When ordered HgS0.75Se0.25 (Pmn2_1) is calculated with r²SCAN, the average volume per atom is 27 Å³ per atom.
We ran rev-vdW-DF2 on a (100)-cut slab of Cu2Ba2O3 (thickness ≈ 13 Å, indices referred to the ordered cell) and found that its theoretical min. direct gap is 2.017 eV.